Calculated properties

r2SCAN meta-GGA run on USiSe [I4/mmm] finished: bulk modulus B = 85 GPa
r2SCAN meta-GGA run on Zr4Ge4Sb3As [P4mm] finished: magnetization M = 0.00 μB/atom
r2SCAN meta-GGA run on Hf6Hg4Bi2N3 (001) [C2/m] finished: workfunction = 4.02 eV
HSE06 with spin-orbit coupling where it matters, over all directions run on Si2O3Cl2 [R-3], carriers: electrons finished: effective mass of electrons = 0.51 mₑ
HSE06 hybrid DFT run on Sn(SO4)2 [Pc], carriers: electrons finished: HSE06 minimum same-k energy spacing from the lowest conduction band to the next near the conduction band minimum (up to 5 eV) = 1.94 eV
r2SCAN meta-GGA run on Na2CaRu4P4 [I4/mmm] finished: computed electronic band gap = 0.00 eV
r2SCAN meta-GGA run on LaAg35 (201) [P4/mmm] finished: surface formation energy = 0.92 J/m2
r2SCAN+rVV10 run on C3H10PO3N [P2_1] finished: modulus of rigidity (G) = 9 GPa, Young modulus = 23 GPa